First-principles data

Task: estimate the DD-PBE0 on HSE06 geometries result for Cr at the Ga position in zinc-blende gallium phosphide (F-43m) (charge -2, spin 5/2, about Td symmetry, nucleus: P with 3 Ga at 2.31 Å and 1 Cr at 2.40 Å, 2.4 Å from the atom with the most spin, mean of 4 alike).
Answer: spin-up minus spin-down electron count in the atom's Voronoi cell 0.049 electrons

Q: What does HSE06 give for a Ti–O defect pair (Ti_{Hf}–Oᵢ) in monoclinic hafnium oxide (charge -1, spin 1/2, about C1 symmetry, nucleus: Hf with 7 O at 2.05 to 2.25 Å, 3.16 Å from the atom with the most spin) (remark: this charge is never the stable one)?
A: The spin-up minus spin-down electron count in the atom's Voronoi cell is -0.006 electrons and the d contribution to the site's PAW-sphere spin magnetisation is -0.006 electrons.

Task: estimate the r2SCAN on HSE06 geometries result for a Mn interstitial in zinc-blende Si₀.₅Ge₀.₅ (F-43m) (an ordered alloy, charge +2, spin 5/2, about Td symmetry, nucleus: Si with 4 Ge at 2.40 Å, 4.63 Å from the atom with the most spin, mean of 12 alike).
Answer: spin-up minus spin-down electron count in the atom's Voronoi cell 0.007 electrons

Q: What does DD-PBE0 on HSE06 geometries give for a F–N defect pair (F_{O}–N_{O}) in orthorhombic disilicon dinitride oxide (Si₂N₂O) (Cmc2₁) (charge +1, spin 1/2, about Cs symmetry, nucleus: Si with 4 N at 1.70 to 1.74 Å, 1.7 Å from the atom with the most spin, mean of 2 alike)?
A: The spin-up minus spin-down electron count in the atom's Voronoi cell is 0.003 electrons.